DFT results

According to HSE06 on r²SCAN+rVV10 geometries, 2L MoSSe (SeMoS–SMoSe, AbA BcB stacking) (compressed along the stacking direction at 8 GPa, stacking written bottom first, anions in caps) (remark: not checked against measurements) has a Γ-point valence band edge referenced to the upper vacuum level of -4.619 eV, a share of the VBM partial charge density in layer 1 from the bottom of 46 %, a share of the VBM partial charge density in layer 2 from the bottom of 54 %, a K-point conduction-band minimum (CBM) measured from the upper-surface vacuum level of -3.881 eV, a CBM weight on layer 1 from the bottom of 100 % and a CBM weight on layer 2 from the bottom of 0.00 %.
According to optB86b-vdW, a bilayer of ZrSSe (S-Zr-Se from the bottom) in AbC BaC stacking (stacking notation starts at the bottom, capitals mark anions) (remark: not checked against measurements) has a valence-band maximum (VBM) vs. vacuum above the slab of -5.965 eV and a conduction band minimum relative to the top vacuum level of -5.406 eV.
According to optB86b-vdW, a parallel-stacked CdCl2 (top)/GaSe (bottom) bilayer in the AbbA BcA configuration (stacking listed bottom to top, anions in uppercase, layers strained to a common in-plane lattice constant) (remark: not checked against measurements) has a valence-band maximum (VBM) vs. vacuum above the slab of -5.898 eV and a conduction band minimum relative to the top vacuum level of -4.256 eV.
At the r²SCAN+rVV10 level, a bilayer of H-WSeTe (Se-W-Te from the bottom) in AbA CaC stacking (stacking notation starts at the bottom, capitals mark anions) (remark: not checked against measurements) shows a valence-band maximum (VBM) at K vs. vacuum above the slab of -4.081 eV, a share of the VBM partial charge density in layer 1 from the bottom of 99 %, a share of the VBM partial charge density in layer 2 from the bottom of 1 %, a K-point conduction-band minimum (CBM) measured from the upper-surface vacuum level of -3.300 eV, a CBM weight on layer 1 from the bottom of 0.00 % and a CBM weight on layer 2 from the bottom of 100 %.
According to optB86b-vdW, a bilayer of MoSiGeN4 (N-Si-N-Mo-N-Ge-N from the bottom) on MoSiGeN4 (N-Ge-N-Mo-N-Si-N from the bottom) in AbBcBbA CbBaBbC stacking (stacking notation starts at the bottom, capitals mark anions) (remark: not checked against measurements) has a valence-band maximum (VBM) vs. vacuum above the slab of -5.877 eV and a conduction band minimum relative to the top vacuum level of -4.540 eV.
At the HSE06 on r²SCAN+rVV10 geometries level, PtSSe/SnS2 heterobilayer (top/bottom) in AbC/BaC stacking, upper layer Se-Pt-S bottom to top (stacking listed bottom to top, anions in uppercase, layers strained to a common in-plane lattice constant) (remark: not checked against measurements) shows an E_VBM − E_vac (top-side vacuum, k at 0.45 of Γ→K) of -6.969 eV, a share of the VBM partial charge density in layer 1 from the bottom of 3 %, a share of the VBM partial charge density in layer 2 from the bottom of 97 %, a vacuum-aligned CBM at M (top-side vacuum reference) of -5.824 eV, a CBM weight on layer 1 from the bottom of 98 % and a CBM weight on layer 2 from the bottom of 2 %.
According to r2SCAN meta-GGA, a monolayer of AlInS3 adopting the α-In2Se3 structure, layer sequence S–In–S–Al–S from top to bottom (polarization-flipped form with the fourfold metal on top, at the lattice of the polar form with the fourfold metal at the bottom) (remark: not checked against measurements) has a valence-band maximum (VBM) vs. vacuum above the slab of -5.776 eV and a conduction band minimum relative to the top vacuum level of -3.714 eV.
At the rev-vdW-DF2 level, a bilayer of GaSe-type Ga2SSe (S-Ga-Ga-Se from the bottom) on PtSe2 in AbC BccB stacking (stacking listed bottom to top, anions in uppercase, layers strained to a common in-plane lattice constant) (remark: not checked against measurements) shows a valence-band maximum (VBM) vs. vacuum above the slab of -5.457 eV and a conduction band minimum relative to the top vacuum level of -4.210 eV.